DFT results

TaV2B (Cmcm) by r2SCAN meta-GGA => V quadrupolar coupling constant C_Q (absolute value) 3.20 MHz, maximum vanadium nuclear quadrupole resonance (NQR) frequency 0.623 MHz, V_zz at the B nucleus 0.25 ×10²¹ V/m², electric field gradient asymmetry η at the boron nucleus 0.62, B quadrupolar coupling constant C_Q (absolute value) 0.246 MHz, maximum boron nuclear quadrupole resonance (NQR) frequency 0.131 MHz